DFT results

PBEsol+SOC gives double perovskite CoFeLa₂O₆ (space group R3̄) a net magnetization of 0.50 μB/atom.

SCAN+rVV10 predicts that Pu₄SeS₃ (space group Pm3̄m) ((001) biaxial strain, ε∥ = +2.4%, ε⊥ = 0) has a net magnetization of 2.91 μB/atom.

BEEF-vdW predicts that GdAgS2 (space group I41md) has a net magnetization of 1.75 μB/atom.

DFT-PBEsol gives Zn₂CoCa₂ (space group Immm) (cell parameters taken from Ca₂PdZn₂) a net magnetization of 0.05 μB/atom.